- cubic perovskite SrNbO₃ (Pm3̄m), r2SCAN-optimized geometry: HSE06 G/A (ballistic) across (001) 0.451 ×10¹⁵ S/m², G/A (ballistic) across (110) 0.515 ×10¹⁵ S/m², G/A (ballistic) across (111) 0.531 ×10¹⁵ S/m²
- Hf₂Ga₃ (Fdd2), r2SCAN-optimized geometry with lattice parameters c < a < b: LAK G/A (ballistic) across (111) 0.455 ×10¹⁵ S/m²